Computed values

HSE06 hybrid DFT gives a N atom occupying an O lattice site complexed with a N atom occupying an O lattice site (NO–NO) in m-zirconia (charge -1, spin 1/2, on the O site with 4 Zr at a mean 2.21 Å and the O site with 4 Zr at a mean 2.21 Å, about Ci symmetry, nucleus: Zr with 6 O at 2.07 to 2.27 Å and 1 N at 2.27 Å, 2.27 Å from the atom with the most spin, mean of 2 alike) (remark: this charge is never the stable one; the isotropic part is numerically unsure by about 3 MHz; the isotropic part lacks core polarization) an isotropic component of the ⁹¹Zr hyperfine tensor of -12.8 MHz.

HSE06 hybrid DFT gives an O-site vacancy complexed with a Ta atom occupying a Hf lattice site (VO–TaHf) in ordered Hf0.5Zr0.5O2 [Pc] (polar orthorhombic phase, Hf and Zr in alternate (001) planes, charge -2, spin 1/2, on the O site with 1 Hf and 2 Zr at a mean 2.11 Å, about C1 symmetry, nucleus: Zr with 6 O at 2.03 to 2.31 Å, 3.06 Å from the atom with the most spin) (remark: hardly checked against measurements for such a metal; the isotropic part is numerically unsure by about 3 MHz; the isotropic part lacks core polarization) an isotropic component of the ⁹¹Zr hyperfine tensor of -22.2 MHz.